Task: estimate the PET-MAD-S 1.6 (machine-learned potential) result for PtPdGe2 [Pmn2_1] (remark: without LO-TO splitting).
Answer: highest zone-center phonon 236 cm-1

Q: What does PET-MAD-S 1.6+D3(BJ) (machine-learned potential) give for Al5PAs3Sb [R3m] (remark: without LO-TO splitting)?
A: The highest zone-center phonon is 433 cm-1.

Q: What does PET-OMat-S (machine-learned potential) give for MoCoNiSi3 [R3m] (remark: without LO-TO splitting)?
A: The highest zone-center phonon is 360 cm-1.

Q: What does PET-OMat-S (machine-learned potential) give for FeTeS [Pmn2_1] (remark: without LO-TO splitting)?
A: The highest zone-center phonon is 328 cm-1.

Q: What does PET-OMAD-S+D3(BJ) (machine-learned potential) give for Bi4Sb2Te9 [C2/m] (remark: without LO-TO splitting)?
A: The highest zone-center phonon is 151 cm-1.

Q: What does PET-OMat-S (machine-learned potential) give for CoPtPdNi [P4mm] (remark: without LO-TO splitting)?
A: The highest zone-center phonon is 229 cm-1.

Q: What does GGA-PBE give for CoCuAl [P3m1] (remark: without LO-TO splitting)?
A: The highest zone-center phonon is 319 cm-1.

Task: estimate the GGA-PBEsol result for YSc4N5 [I4/m] (remark: without LO-TO splitting).
Answer: highest zone-center phonon 568 cm-1

Task: estimate the MACE-MPA-0 (machine-learned potential) result for GaAl4As5 [Imm2] (remark: without LO-TO splitting).
Answer: highest zone-center phonon 338 cm-1

Q: What does MACE-MPA-0 (machine-learned potential) give for MnCoAlSi [F-43m] (remark: without LO-TO splitting)?
A: The highest zone-center phonon is 331 cm-1.

Q: What does GGA-PBEsol give for HfMoN2 [P-6m2] (remark: without LO-TO splitting)?
A: The highest zone-center phonon is 552 cm-1.

Task: estimate the MACE-MPA-0 (machine-learned potential) result for Hf2TaC3 [I4/mmm] (remark: without LO-TO splitting).
Answer: highest zone-center phonon 654 cm-1